DFT results

substitutional hydrogen on an oxygen site, H_O, in amorphous gallium tin zinc oxide (Ga:Sn:Zn = 1:2:4), site average / DD-PBE0 (remark: a learned potential made the glass; not checked against measurements) / smallest single-jump barrier for metal-bonded H to form a hydroxyl group, charge state +1 1.44 eV / minimum single-hop migration barrier of H among metal sites, q = +1 1.56 eV
near-interface V_O, amorphous HfO2 on 1L MoS2, at a depth of 5.0 Å in amorphous HfO2 from interface 2, 3-fold coordinated by Hf / HSE06+D3(BJ) (remark: one site in one model; the defect moves or rebonds away from this site) / total spin moment in charge state +2 0.00 Bohr magnetons / shortest distance between Hf atoms on opposite sides of the vacancy, charge state +2 3.41 Å
Pca2₁ ZrO2 with 6.25% La on cation sites and 3.12% F on anion sites, zero pressure, single Zr30La2O62F2 SQS realization, lowest switching path found with all atoms free to move independently, 32 f.u. / HSE06 on r²SCAN+rVV10 geometries (remark: not checked against measurements; its saddle is one of uniform reversal) / energy barrier for polarization reversal 34.5 meV per formula unit
hydroxylated (101) face of α-cristobalite SiO2 with 4.9 OH nm⁻² present as single silanols, band of the skeletal bend at CH bonded to two C and Ru (2 modes per cell) at the reacting site before the step O-Ru(C5H5)(CO)2* + H2O → O-Ru(OH)(CO)2* + CpH (earlier: RuCpEt(CO)2 binds at O-H and loses Et as C2H6), cell covering 1.6 square nanometres / PBEsol (remark: such values missed their lab check in r2SCAN+rVV10) / intensity-weighted average harmonic wavenumber 601 cm^-1
β-Si3N4(0001) functionalized with NH2 at 6.0/nm² and NH at 6.0/nm², those unreacted N-H bonds that were held in place (20 per cell) around the step N-H* + Ru(EtCp)(dmpd) → N-Ru(EtCp)* + Hdmpd (dmpd = 2,4-dimethylpentadienyl), cell covering 1.5 square nanometres / finite-field PBEsol (remark: not checked against measurements; each bond is taken as a local mode) / summed IR stretch intensity (before the step, E ⊥ surface) 212 km/mol
bare monoclinic ZrO2(001), ordered monolayer of the thiol C6H6S (R-SH → RS* + H*, R = phenyl, H* on a surface anion), 2.48 molecules per nm², 2 per cell / rev-vdW-DF2 (remark: this kind of calculation missed its lab check; such changes were mostly too negative; the surface may rebuild to a lower form) / coating-induced vacuum level shift without band bending -0.75 eV
CoSi2 (space group Fm-3m), Ar trapped at a vacancy of Co, Ar next to 8 Si / r²SCAN / minimum Ar-Si distance 2.74 Å / Ar offset from the closest perfect-lattice Co position (a vacancy) 0.00 Å
C dangling bond (backed by three C, a C on a Si site of the top layer) with added S near the interface of SiO2 on the polar faces of 4H-SiC (model 4), 1.1 Å from the SiO2/4H-SiC(0001) Si-face interface (interface 1), on the 4H-SiC side / HSE06 (remark: one site in one model; its depth differs with its charge; this method missed its lab check) / Fermi contact coupling of 33S at the atom carrying the most spin, charge state 0 18.2 MHz
aqueous cleavage of the Si-C bond of SiF3-CH2F (a cluster model of a low-k film, as made or after a plasma) by water, neat H₂O, associative path, 3 added explicit H₂O / r²SCAN-D4/SMD//B3LYP-D4 (remark: this method missed its lab check) / ΔG of the reactant complex vs. separated reactants (25 °C) 26.5 kJ mol⁻¹ / activation free energy ΔG‡ from the isolated reactants to TS1 at 25 °C (H transfer with formation of the Si-O bond) 36.9 kJ mol⁻¹ / free energy ΔG of the reaction intermediate referenced to infinitely separated reactants (adduct, 25 °C) -4.6 kJ mol⁻¹ / free energy of the second transition state (Si–C bond breaking and hydrogen transfer) relative to the isolated reactants at 25 °C 108.6 kJ mol⁻¹ / Gibbs free energy change from the separated reactants to the product complex at 25 °C -101.0 kJ mol⁻¹
a-InGaZnO (In:Ga:Zn = 3:2:1), O atom (bonded to 3 In and 1 Zn; 3.24 Å from the defect) at an O vacancy holding one H (charge +1; as H on metal; the missing O was bonded to 1 In, 1 Ga and 1 Zn; nearest metals Ga at 1.8 Å, Zn at 1.9 Å, In at 2.3 Å, Ga at 3.2 Å and Ga at 3.5 Å) / HSE06 on r²SCAN geometries (remark: such values missed their lab check; a learned potential made the glass) / ¹⁷O QCC (C_Q) 3.22 MHz
zircon (ZrSiO4), P atom occupying a Si lattice site, charge -2, spin 1/2, about C1 symmetry, nucleus: O with 1 Si at 1.67 Å and 2 Zr at 2.12 to 2.14 Å, 2.72 Å from the atom with the most spin / HSE06 (remark: this charge is never the stable one) / isotropic hyperfine interaction with the oxygen-17 nucleus -17.1 MHz / anisotropic ¹⁷O hyperfine coupling constant b (A∥ = a + 2b) -1.71 MHz / eQV_zz/h at the ¹⁷O nucleus -2.38 MHz / electric field gradient asymmetry parameter 0.45 / Voronoi atomic spin population ρ 0.012 electrons / local s-channel spin population (PAW-sphere projection) 0.002 electrons
clean Mo(110) surface, band of the symmetric C-H stretch of CH3 bonded to O (one mode per cell) at the reacting site before the step OMe* → O* + CH3* (earlier: OMe is adsorbed alone), cell covering 1.1 square nanometres / PBEsol (remark: such values missed their lab check in r2SCAN+rVV10) / harmonic vibrational frequency 2932 cm^-1